indium gallium zinc oxide (P2/m), S substitutional on O (S_O), Ga and Zn ordered in rows, charge +3, spin 1/2, on the O site with 3 In and 1 Zn at a mean 2.12 Å, about C1 symmetry, nucleus: In with 6 O at 2.13 to 2.23 Å, 3.42 Å from the atom with the most spin / HSE06 (remark: this charge is never the stable one) / ¹¹⁵In nuclear quadrupole coupling constant 165 MHz / asymmetry parameter of the electric-field-gradient (EFG) tensor 0.73 / spin density integrated over the atom's Voronoi cell -0.003 electrons / s-projected spin magnetization within the atom's PAW sphere -0.002 electrons / atomic p spin population ρ_p (PAW sphere) -0.002 electrons
Cl-terminated Si(100)-(2×1) (one Cl per dimer atom), Ru atom (bonded to 4 O) of intact adsorbed RuO4, adsorbed at an areal density of 0.85/nm² / r2SCAN on r2SCAN+rVV10 geometries (remark: at best metastable, as a reacted form is lower; a bond of the surface opens; less sure, as electrons probably drifted into a level that the hole pulls down) / Bader charge of Ru with the core hole (hole charge included) 1.48 e / number of electrons gained by the adsorbate on core-hole formation from Bader analysis, which overestimates the charge transfer 0.62
reaction AlH₃I* + Cu* → AlH₂I* + CuH* on Al-terminated θ-CuAl₂(001) / harmonic transition-state theory on rev-vdW-DF2 (remark: this method missed its lab check on barriers; the surface itself rearranges) / log10 of the forward rate coefficient in s⁻¹ per surface site at 200 °C, for unit coverages of the reactants 10.8 / log10 of the forward rate coefficient in s⁻¹ per surface site at 300 °C, for unit coverages of the reactants 11.3 / log10 of the forward rate coefficient in s⁻¹ per surface site at 400 °C, for unit coverages of the reactants 11.6
perovskite cell of 4 SrTiO₃ units with 1 of its titanium atoms replaced by hafnium, strained (001) film lattice-matched in plane to LaNiO₃, P4 space group, indexed on the pseudocubic cell with a ≤ b / LDA (remark: not checked against measurements; for one orientation of the dopants) / unit-cell dimension a 3.759 angstrom / cell parameter along the b axis 3.759 angstrom / unit-cell dimension c 4.057 angstrom / volume per f.u. 57.31 Å³ / average bond angle at anions shared by neighboring octahedra 164.3 deg
HCOOH(ad) → CHOH(ad) + O(ad) on EtCp/Ru(0001) (EtCp precoverage 1.9 × 10¹⁴ cm⁻²), in-plane cell area 1.59 nm² / r2SCAN+rVV10//rev-vdW-DF2 (remark: the same calculation in rev-vdW-DF2 missed its lab check on clean surfaces' barriers; the clean surface's cell may differ in width) / transition-state destabilization relative to the clean surface, both energies referenced to the gas (positive = less stable) 0.25 eV
gaseous SiH3Ph⁺, doublet, cation of: phenylsilane / ωB97X-D3(BJ) / stockholder (Hirshfeld) charge on Si 0.39 e / q_Hirshfeld of each terminal H on the central Si -0.04 e / Hirshfeld charge on the phenyl ligand 0.72 e / Si Hirshfeld spin population 0.03 / Hirshfeld spin population of each monatomic H ligand on the central Si 0 / Hirshfeld spin population on the phenyl ligand 0.93
one extra H2O molecule (intact or dissociated into two OH groups) in amorphous In-Ga-Zn-O (In:Ga:Zn = 3:1:1), at a site beside a void where it rests at charge 0 as two hydroxyls, with O bonded to Zn at 2.04 Å, Zn at 2.08 Å, Zn at 2.12 Å, and O bonded to Ga at 2.10 Å, In at 2.12 Å, Zn at 2.12 Å, Fermi level at the conduction band minimum, against water vapour / DD-PBE0 (remark: a learned potential made the glass; not checked against measurements, and a related check on crystals missed; without dispersion; one site in one model) / energy of formation for charge state 0 -0.82 eV
4H-carborundum, B-O pair (B_C–Oᵢ), 4H polytype, charge 0, spin 1/2, on the hexagonal site of C, about Cs symmetry, nucleus: O with 1 B at 1.40 Å and 2 Si at 1.63 to 1.85 Å, part of the defect, 1.4 Å from the atom with the most spin / HSE06 (remark: this charge is never the stable one) / atomic p spin population ρ_p (PAW sphere) 0.063 electrons
H/GaN(0001), reaction GaCl(g) + H* → GaHCl* (insertion in a surface bond) at a surface Ga atom, H-covered to 0.75 monolayer, 1.05 nm² periodic surface cell / RPBE//r2SCAN+rVV10 (remark: not checked against measurements) / surface reaction barrier from the adsorbed reactant, E_act 1.69 eV / ΔE_TS with reactants at infinite separation as reference 0.81 eV / activation energy of the reverse reaction 1.49 eV
an isolated pair of neutral Na and P atoms, lowest electronic state found, spin-unrestricted / scalar-relativistic r2SCAN / ⟨S²⟩ at 0.1 Å 2.00 / ⟨S²⟩ at 0.125 Å 2.00 / ⟨S²⟩ at 0.15 Å 2.00 / ⟨S²⟩ at 0.2 Å 0.00 / ⟨S²⟩ at 0.25 Å 0.00 / ⟨S²⟩ at 0.3 Å 0.00
cleavage of free InF₂(NH₂)⁺ into InF(NH₂) and F with the charge retained on the F fragment / ωB97M-V//ωB97X-D3(BJ) (remark: not checked against measurements) / dissociation energy (T = 0 K) 12.27 eV
excess Ru atom dissolved in fluorosilicate glass (SiOF) at 7% F, charge: +1, configurational average over supercells / r2SCAN+rVV10 on r2SCAN geometries (remark: not checked against measurements; the glass is a bond-switching model) / barrier for 10 Å migration out of its deepest site 0.53 eV
SiH3 adsorbed on Si-terminated PtSi(011) (axes b < a < c) / rev-vdW-DF2 (remark: this method missed its lab check) / formation energy (reference species: SiH₄(g), H₂(g)) -0.90 eV
N_O-H complex near the amorphous Al₂O₃/bixbyite In₂O₃(001) interface, depth into In₂O₃ (bixbyite) from interface 1: 2.5 Å / HSE06 (remark: one site in one model) / net spin moment of the cell at charge 0 0.00 μ_B
moly disilicide, [11̄0]-oriented step edge on the (110) face, C11b structure, unreconstructed, one layer high, from the vicinal (2 2 -1) surface with terraces 15.6 Å wide, third lowest-energy edge termination in PBEsol at midway chemical potentials, whose least coordinated atom is Mo with 5 neighbours, with 1 fewer Si atom per period than the crystal and its terraces would have, for the Mo atom with 5 neighbours within 3.13 Å / PBEsol / displacement u_⊥ from the bulk lattice site (normal to the vicinal plane, positive outwards) -0.12 angstrom / average bond length change relative to bulk -3.9 % / centre of the occupied d band (ε_d − E_F) -1.92 eV
decomposition of chemisorbed or physisorbed SiClN(CH₃)₂ to surface-bound SiN(CH₃)₂ and Cl on Si/Ti-terminated Ti₅Si₃(0001) / harmonic transition-state theory on rev-vdW-DF2 (remark: this method missed its lab check on barriers; the program warned about an electronic state) / 200 °C forward rate constant, log10(k/s⁻¹) 0.6 / 300 °C forward rate constant, log10(k/s⁻¹) 2.8 / 400 °C forward rate constant, log10(k/s⁻¹) 4.4 / log₁₀(k_−1/s⁻¹), reverse step, per site with θ = 1 for each reacting adsorbate, T = 300 °C -5.7
amorphous In-Ga-Zn oxide (In:Ga:Zn = 3:1:2), In atom (bonded to 4 O and 2 H; to 5 O without the defect; 2.05 Å from the defect) at an O vacancy holding two H (charge 0; as two H on metals; the missing O was bonded to 2 In and 1 Ga; nearest metals Ga at 1.8 Å, In at 2.1 Å, In at 2.4 Å, Ga at 3.4 Å and Zn at 3.5 Å) / LAK on r2SCAN geometries (remark: such values missed their lab check, which had only other elements; a learned potential made the glass) / ¹¹⁵In NMR quadrupolar coupling parameter C_Q 101 MHz
the aqueous cleavage of the Sc-O bond of ScF2(H2O)-OSc(OH)2(H2O) (a cluster model of Sc2O3) by HF, 3 further explicit waters, etchant at 1 mol/L, a path on which the metal first binds the new group / ωB97M-V/SMD//B3LYP-D4 (remark: this method missed its lab check; includes the metal's uptake of water; the metal may hold too few waters; forms with a further bridge, which can be much lower, were left out) / electronic energy ΔE of the prereaction complex referenced to the free reactants -158.3 kJ/mol / ΔE‡_el (separated reactants → TS1, Sc-F bond formation) -146.0 kJ/mol / electronic energy change from separated reactants to the intermediate in which the metal has gained a ligand other than water and the bond is still intact -201.9 kJ/mol / electronic energy of TS2 (Sc-O bond cleavage) relative to the separated reactants -155.7 kJ/mol / product complex (PC) electronic energy relative to infinitely separated reactants -153.9 kJ/mol
an isolated pair of neutral Mg and Fe atoms, lowest electronic state found, relative to the separate atoms / scalar-relativistic CCSD(T) (remark: not checked against measurements) / interatomic potential at 0.15 Å 10630.2 eV / interatomic potential at 0.2 Å 6056.4 eV / interatomic potential at 0.25 Å 3830.7 eV / interatomic potential at 0.3 Å 2585.0 eV / interatomic potential at 0.35 Å 1741.1 eV / interatomic potential at 0.4 Å 1202.3 eV
isolated system of one neutral oxygen atom and one neutral arsenic atom, classical trajectories on the repulsive branch of the lowest potential curve found, at the stated c.m. energy / scalar-relativistic LDA (remark: not checked against measurements) / elastic momentum-transfer cross section Q_m at 100 eV 2.43 Å² / elastic momentum-transfer cross section Q_m at 300 eV 1.44 Å² / elastic momentum-transfer cross section Q_m at 1000 eV 0.676 Å² / elastic momentum-transfer cross section Q_m at 3000 eV 0.303 Å²
transfer of the cyclopentadienyl ring from adsorbed CpAl(N(CH₃)₂)2 to the Al/Co-terminated CoAl(110) surface to leave adsorbed Al(N(CH₃)₂)2 / optB88-vdW//rev-vdW-DF2 (remark: the same calculation in rev-vdW-DF2 missed its lab check) / transition-state level on the energy profile, with the gas-phase reactant as zero -2.78 eV
gas-phase dissociation FeCpCl(CO) → FeCp(CO) + Cl / r2SCAN-D4//ωB97X-D3(BJ) (remark: not checked against measurements; a ground state's spin is unsure) / BDE(0 K) 3.48 eV
Al at an Ta site in a-TaN, average over sites / r²SCAN (remark: a learned potential made the glass) / Bader partial charge of aluminum 2.25 e / Bader volume of Al 4.9 Å³ / on-site magnetic moment of Al 0.0 μ_B / shortest Al–X distance (X = any atom) 1.90 angstrom
hydroxylated rutile SnO2(110), with 4.7 terminal OH and 4.7 bridging OH per nm², Si atom (in C3H9Si; bonded to 3 C, and to O of the surface) of the adsorbed product of the step O-H* + SiMe3(NMe2) → O-SiMe3* + HNMe2, coverage 0.78 per nm² / PBEsol ΔSCF on r2SCAN+rVV10 geometries (remark: not checked against measurements; the product may have lower forms) / Si 2p3/2 binding energy shift with respect to Si bound to one N and 3 C in gaseous (dimethylamino)trimethylsilane -0.48 eV